With N12, we obtain for AgCdBi (No. 12) a volume of 25 Å³/atom.

With r2SCAN, we obtain for CaAl2Te4 (I422) a volume of 32 Å³/atom.

With r²SCAN+SOC, we obtain for Hf₂RuCu (No. 225) (ε_[110] = -1.6%, uniaxial) a volume of 17 Å³/atom.

With PBEsol, we obtain for PdCu₂In (No. 123) a volume of 14 Å³/atom.